- Mg5S4Te (space group I-4m2), (100) surface, 8.3 Å film: DFT (PBEsol) surface energy 0.53 J/m2
- rhombohedral Cu1 Se2 Zn1 (space group R3m), (11-20)-oriented surface, 5.8 Å thick: DFT (r2SCAN) (remark: doubtful: it includes the strain energy of another functional's geometry) surface energy 0.54 J/m2
- orthorhombic Al2 Co1 Ni2 Ti1 (space group Amm2), (010)-oriented surface, 4.0 Å thick: EAM (force field) surface energy 1.40 J/m2
- tetragonal Mg1 O2 Zn1 (space group I4<sub>1</sub>/amd), (001)-oriented surface, 4.3 Å thick: DFT (LDA) (remark: doubtful: it includes the strain energy of another functional's geometry) surface energy 1.09 J/m2